First-principles data

crystal; symmetry; lab value; theory; result
Ni(NO3)2; P3_221, No. 154; -; r²SCAN+U+rVV10; "mass density 1.99 g cm⁻³; ΔE vs. competing phases 76 meV/atom"
ScNi; Pm-3m, No. 221; -; DFT-r2SCAN; "mass density 5.53 g cm⁻³; ΔE vs. competing phases -47 meV/atom; atomization energy per atom 4.79 eV per atom; N(E_F) 0.65 per eV per atom"
Mg7TiO9; I4/mcm, No. 140; -; DFT-HSE06; "mass density 3.61 g cm⁻³; ΔE vs. competing phases 25 meV/atom"
Cu2MoO4; I41/amd; -; r²SCAN+U; "mass density 4.68 g cm⁻³; ΔE vs. competing phases 96 meV/atom"
Y6WO12; R-3, No. 148; Y6WO12 (Fm-3m): density = 6000 kg/m³, or 6 g/cm³; DFT-r2SCAN; "mass density 5.89 g cm⁻³; ΔE vs. competing phases -9 meV/atom; atomization energy per atom 7.14 eV per atom"
CaPd2Zn4; P4_2/mnm, No. 136; -; DFT-r2SCAN; "mass density 7.27 g cm⁻³; ΔE vs. competing phases 17 meV/atom; atomization energy per atom 2.82 eV per atom; N(E_F) 0.31 per eV per atom"
orthorhombic Lu2Mo3O12; -; -; DFT-r2SCAN; "mass density 4.07 g cm⁻³; ΔE vs. competing phases -17 meV/atom; atomization energy per atom 6.21 eV per atom"
Be4TeSe3; P3m1, No. 156; -; r²SCAN+rVV10; "mass density 4.52 g cm⁻³; ΔE vs. competing phases 43 meV/atom; atomization energy per atom 4.05 eV per atom"